First-principles data

## the reaction Ir(MeCp)(chd)* → Ir(cyclo[CH2CHCHCHCHCH])(MeCp)* + H* on Ir(211), chd: 1,3-cyclohexadiene
harmonic transition-state theory on RPBE//rev-vdW-DF2 results
remark: DFT didn't follow the whole path
decadic logarithm of the forward rate coefficient in s⁻¹ at 200 °C: 2.1
decadic logarithm of the forward rate coefficient in s⁻¹ at 300 °C: 4.0
decadic logarithm of the forward rate coefficient in s⁻¹ at 400 °C: 5.2
log10 of the reaction probability per gas-surface collision at 300 °C: 0.0

## W (110), bare, reaction [C9H15N2]* + Hf(NMe2)4 → NMe2* + [C9H15N2]Hf(NMe2)3* (Hf(NMe2)4 = tetrakis(dimethylamido)hafnium) at a full inhibitor layer of 1,3-diisopropylimidazol-2-ylidene (bound by IiPr → C9H15N2* + ½ H2; 1.3 per nm²), supercell area 1.48 nm², p_gas = 10 Pa
transition-state theory on rev-vdW-DF2//r2SCAN+rVV10 results
remark: not checked against measurements; from a constrained structure, not a true saddle; the final products' energy is unknown; with estimated vibrations
log10 of the net rate per site in s⁻¹ at 150 °C, ignoring competing reactions: -33.4
log10 of the net rate per site in s⁻¹ at 250 °C, ignoring competing reactions: -28.3
log10 of the net rate per site in s⁻¹ at 350 °C, ignoring competing reactions: -24.8